(-111)-oriented monoclinic HfO2 with a hydroxylated surface holding 2.3 terminal OH, 2.3 bridged OH and 2.3 H2O per square nanometre, surface Hf atom (bonded to 6 O, and to O of the adsorbate; 1.9 Å below the adsorbate-free surface's top heavy atom) beside intact adsorbed acetic acid, adsorbate coverage of 0.76 per nm²
functional: HSE06 ΔSCF on r²SCAN+rVV10 geometries
remark: its lab check passed, but had no case like this; at best metastable, as a reacted form is lower; less sure for a transition metal in a compound
binding energy offset of the hafnium 4f7/2 photoemission peak from the substrate's own peak: 0.40 eV